Calculated properties

Task: estimate the HSE06 result for an O vacancy in amorphous In-Ga-Zn oxide (In:Ga:Zn = 2:3:1) (174-atom sample no. 6) (remark: a learned potential made the glass; not checked against measurements; a lower path may be missing).
Answer: effective long-range hopping barrier with the deepest site as energy zero, charge +2 1.75 eV

Q: What does DD-PBE0 on HSE06 geometries give for F at an interstitial site next to F incorporated on the O sublattice in bixbyite In2O3 in Ia-3 (charge +1, spin 1/2, about C1 symmetry, nucleus: In with 6 O at 2.08 to 2.26 Å, 2.16 Å from the atom with the most spin) (remark: the isotropic part lacks core polarization)?
A: The ¹¹⁵In isotropic hyperfine constant is -184 MHz and the b(¹¹⁵In) (A∥ = a + 2b) is -5.44 MHz.

Task: estimate the r²SCAN ΔSCF on r²SCAN+rVV10 geometries result for an N atom (bonded to 2 H and C, and to Ru of the surface) of intact adsorbed aniline on bare RuAl(110) (coverage 1.00 per nm²) (remark: not checked against measurements).
Answer: core-level N 1s binding-energy shift (relative to N bonded to 2 H and C in gaseous aniline, after adding the adsorbate-free surface's work function) -0.10 eV, initial-state part of the N 1s shift (relative to N bonded to 2 H and C in gaseous aniline, after adding the adsorbate-free surface's work function) 2.60 eV and final-state (screening) part of the N 1s shift (relative to N bonded to 2 H and C in gaseous aniline, after adding the adsorbate-free surface's work function) -2.70 eV

Task: estimate the a collision-limit estimate on CCSD(T)//PBE0-D3(BJ) result for the gas-phase reaction MoF5(NH2) → MoF5 + NH2 (remark: not checked against measurements).
Answer: maximum possible log10 k∞ at 200 °C, k∞ in s⁻¹ -5.2, maximum possible log10 k∞ at 300 °C, k∞ in s⁻¹ -1.0 and maximum possible log10 k∞ at 400 °C, k∞ in s⁻¹ 2.0